harmonic transition-state theory on optB88-vdW//rev-vdW-DF2 predicts that Me-amd* + SiI2* formation from SiI2N(C(CH3)(NCH3))(CH3)* on (110)-oriented, Co/Si-terminated CoSi2 (Me-amd: N,N'-dimethylacetamidinate) (remark: the same calculation in rev-vdW-DF2 missed its lab check on barriers; an adsorbate has partly split) has a log10 of the reverse rate constant in s⁻¹ at 300 °C, per site at unit coverages of 6.4.
HISS gives Te on O's site in α-Al2O3 (R-3c) (net spin 0 μB at charge +6 and 1 μB at charge +5) (remark: it has rearranged away from the named sites; the same atoms are lower as another defect; an unsure charge correction; this method missed its lab check) an ε(+6/+5) − Ev of 1.99 eV and an Ec − ε(+6/+5) of 7.46 eV.
HSE06 gives a complex of F at the O position and La at the Zr position (F_O–La_Zr) in ordered Hf0.5Zr0.5O2 (#7) (polar orthorhombic phase, Hf and Zr in alternate (001) planes, charge -1, spin 1/2, on the O site with 1 Hf and 2 Zr at a mean 2.11 Å, about C1 symmetry, nucleus: La with 7 O at 2.21 to 2.91 Å and 1 F at 2.45 Å, part of the defect, 4.02 Å from the atom with the most spin) (remark: hardly checked against measurements for such a metal; this charge is never the stable one; the isotropic part lacks core polarization) a principal ¹³⁹La hyperfine coupling of smallest magnitude of -0.74 MHz, a lanthanum-139 principal hyperfine constant A2 (second largest in magnitude) of -1.14 MHz and a largest-magnitude principal value of the HFC tensor A(¹³⁹La) of -1.30 MHz.
r²SCAN gives interstitial H near the interface of SiO2 on Si(110) (3.0 Å into the amorphous SiO2 from interface 2, bonded to 1 O at charge +1, bonded to 1 Si at charge -1) (remark: one site in one model; its rebonding leaves an atom further out short of a bond; the H stays a proton, with its electrons on the stack's own atoms; its depth differs with its charge; the same calculation in HSE06 missed its lab check) an effective correlation energy U_eff at charge state 0 of -0.23 eV.
r²SCAN gives an O atom (bonded to 2 In and 1 Ga; 3.37 Å from the defect) at an O vacancy with one H 2.6 Å away (charge -1; as H on metal; the missing O was bonded to 2 In and 1 Ga; the metals nearest to the vacant site are In at 1.4 Å, In at 1.9 Å, Ga at 2.2 Å, In at 3.4 Å and In at 3.4 Å) in amorphous In-Ga-O with In:Ga = 2:1 (remark: such values missed their lab check; a learned potential made the glass; metals trap two of the electrons, and in HSE06 such forms are almost never as stable as charge +1) a C_Q(¹⁷O) of 5.64 MHz and an asymmetry parameter η of the electric field gradient tensor of 0.74.
transition-state theory on PBEsol with r2SCAN+rVV10's prefactor gives a lone Sb adatom on the H-terminated 4H-SiC(0001) surface, one H per top-layer Si (remark: the same calculation in r2SCAN+rVV10 missed its lab check on barriers; it may desorb before it hops; it has partly or wholly broken a bond of the surface) a hopping rate per path in the easiest direction at 25 °C of 8.1e-19 s⁻¹, a hopping rate per path in the easiest direction at 100 °C of 1.9e-12 s⁻¹, a hopping rate per path in the easiest direction at 250 °C of 3.5e-05 s⁻¹ and a hopping rate per path in the easiest direction at 400 °C of 0.37 s⁻¹.
ωB97X-D3(BJ) predicts that the pre-reaction complex of the gas-phase protolysis RuCl2(CO)3 + HCOOH → Ru(HCOO)Cl(CO)3 + HCl (total electron spin 0) has a length of the Ru–Cl bond that is cleaved in the reaction of 2.40 Å, a bond order (Mayer) of the Ru–Cl bond broken on going from reactants to products of 0.75, a length of the H–O bond that is cleaved in the reaction of 1.01 Å, a bond order (Mayer) of the H–O bond broken on going from reactants to products of 0.84, a r_Ru–O (bond formed during the reaction) of 2.15 Å and a Ru–O Mayer BO (bond made in the reaction) of 0.30.
DD-PBE0 on HSE06 geometries predicts that Y at a substitutional site (Y_Ge) in diamond-cubic Ge (#227) (at the measured lattice, charge 0, spin 1/2, about C3v symmetry, nucleus: Ge with 3 Ge at 2.51 to 2.52 Å and 1 Y at 3.58 Å, with the most spin) (remark: this charge is never the stable one; probably depends on the cell's size; sensitive to the k-mesh; the isotropic part lacks core polarization) has a ⁷³Ge Fermi contact hyperfine interaction of -176 MHz and a b(⁷³Ge) (hyperfine tensor with A∥ = a + 2b) of -5.32 MHz.